DFT results

compound & space group & system & method & remark & result & experiment \\
\hline
tetragonal Ta$_2$VO$_6$ & P4$_2$/mnm & under biaxial strain of +2% in the (100) plane & DFT (PBEsol) & not the ground state & largest spin moment on one atom 2.234 μB; energy relative to the unstrained cell 6.250 meV/atom; mean in-plane stress, positive in tension 4.679 GPa & - \\
trigonal Ba$_3$Fe$_3$Si$_2$TaO$_{14}$ & P321 & collinear up-up-down state & hybrid DFT (HSE06) & - & largest spin moment on one atom 4.145 μB; energy relative to the parallel start -18.14 meV per Fe atom & - \\
KV2S2O & P4/mmm & - & DFT-LDA & doubtful: differences from other cells or methods may come from unequal k-meshes, smearings or other settings & largest spin moment on one atom 1.791 μB & - \\
monoclinic FePdSe$_4$ & C2/m & parallel (FM) spin order & r2SCAN+rVV10 & - & largest spin moment on one atom 2.573 μB & - \\
tetragonal copper nitroprusside (FeCuC$_5$N$_6$O) & - & - & DFT (PBEsol) & - & largest spin moment on one atom 0.627 μB & - \\
hexagonal MnS & P6$_3$mc & using the MgS cell parameters & DFT (r2SCAN) & - & largest spin moment on one atom 4.478 μB & unstrained MnS (wurtzite, P63mc): ordered moment = 5 μB (for Mn) \\
Heusler FeCo$_2$Ge & - & under biaxial strain of -3% in the (110) plane & DFT (r2SCAN) & - & largest spin moment on one atom 3.081 μB; energy relative to the unstrained cell 29.79 meV/atom; mean in-plane stress, positive in tension -14.64 GPa & - \\
wurtzite MnTe & P63mc & -2% biaxial strain in the (10-10) plane & LAK & not the ground state & largest spin moment on one atom 4.442 μB & unstrained MnTe (NiAs type, P63/mmc): ordered moment = 5 μB (for Mn) \\
trigonal Na$_2$LiFeH$_6$ & P$\bar{3}$m1 & collinear up-up-down state & PBEsol+SOC & - & largest spin moment on one atom 1.090 μB; largest orbital moment on one atom, in size 0.282 μB; energy relative to the parallel start 1.942 meV per Fe atom & - \\
rhombohedral CaSc$_2$FeSe$_6$ & R$\bar{3}$ & - & sX-LDA & - & largest spin moment on one atom 4.322 μB & - \\
Li2MgCoN2 & R3m & - & HSEsol & not the ground state & largest spin moment on one atom 2.485 μB & - \\
tetragonal SrCrF$_4$ & I4/mcm & AFM stacking of FM (101) layers & PBEsol+SOC & - & largest spin moment on one atom 3.627 μB; largest orbital moment on one atom, in size 0.027 μB & - \\
monoclinic Cu$_4$NiSi$_2$S$_7$ & C2 & at 3 GPa & hybrid DFT (HSE06) & - & largest spin moment on one atom 1.463 μB & - \\
cubic Fe & Fm$\bar{3}$m & under uniaxial strain of +1.5% in the [111] direction, other dimensions fixed & DFT (r2SCAN) & doubtful & largest spin moment on one atom 2.952 μB; energy relative to the unstrained cell 2.290 meV/atom; uniaxial stress, positive in tension 3.937 GPa & unstrained Fe (γ (fcc)): ordered moment = 0.7 μB (for Fe, precipitates in fcc copper, 1.5-4.6 K, neutron diffraction) \\
monoclinic CrTiN$_2$ & Cm & - & hybrid DFT (HSE06) & - & largest spin moment on one atom 2.630 μB & - \\
rhombohedral CdMoF$_6$ & R$\bar{3}$ & under biaxial strain of -0.8% in the (0001) plane & WC & - & largest spin moment on one atom 1.544 μB; energy relative to the unstrained cell 0.141 meV/atom; mean in-plane stress, positive in tension -0.191 GPa & - \\